Simulation summary

Sr2ZnWO6 (P21/c), at 300 K
functional: r²SCAN
frequency at which the normalised accumulated lattice thermal conductivity for 100 nm crystallites reaches 50%: 78 cm⁻¹
frequency at which the normalised accumulated lattice thermal conductivity for 100 nm crystallites reaches 90%: 363 cm⁻¹

monoclinic HgZnSe$_2$ (Cm, no. 8)
functional: HSE06 + spin-orbit coupling
intrinsic carrier conc. (T = 600 K): 2.5e+15 cm⁻³
intrinsic carrier conc. (T = 900 K): 8.2e+16 cm⁻³

monoclinic Al(SO$_4$)F (C2/c, no. 15)
functional: r²SCAN
mass-specific isochoric heat capacity at 298 K: 0.762 J/g·K

wurtz-stannite Ag$_2$CdGeS$_4$
functional: r²SCAN
dominant Raman mode frequency: 355 cm⁻¹
area fraction of the most intense Raman line in per cent: 41
absolute Raman scattering efficiency of the strongest line: 3300 ×10⁻⁹ per cm per sr
sum of the scattering efficiencies of all Raman lines: 7800 ×10⁻⁹ per cm per sr
orientationally averaged clamped-ion permittivity: 6.28

monoclinic Rb$_2$TiSi$_6$O$_{15}$ (Cc, no. 9)
functional: r²SCAN
remark: signs depend on the cell's orientation
Pockels coefficient r$_{11}$: -0.66 pm/V
Pockels coefficient r$_{21}$: -0.49 pm/V
Pockels coefficient r$_{51}$: 0.47 pm/V
Pockels coefficient r$_{31}$: -0.34 pm/V
Pockels coefficient r$_{23}$: 0.28 pm/V
Pockels coefficient r$_{62}$: 0.23 pm/V

monoclinic Ag$_2$In$_2$TeS$_3$ (C2, no. 5)
functional: HSE06 + spin-orbit coupling
thermopower S (undoped, T = 900 K): -597 μV/K

La5AgSe8 (I-4)
functional: r2SCAN+rVV10
remark: without LO-TO splitting
highest-frequency Γ mode without LO–TO splitting: 179 cm⁻¹

cubic MgGeF$_6$ (Fm$\bar{3}$m, no. 225), electrons as charge carriers
functional: HSE06 + spin-orbit coupling
Seebeck coefficient (1e+18 cm⁻³ doping, 300 K): -422 μV/K
Seebeck coefficient (1e+19 cm⁻³ doping, 300 K): -230 μV/K
Seebeck coefficient (1e+20 cm⁻³ doping, 300 K): -78 μV/K